Computed values

We ran DFT (r2SCAN) on Sc2Pd2Ga3 (#12) and found that its imaginary dielectric function ε2 (interband only) at 3 eV is 10 and its imaginary dielectric function ε2 (interband only) at 5 eV is 8.7.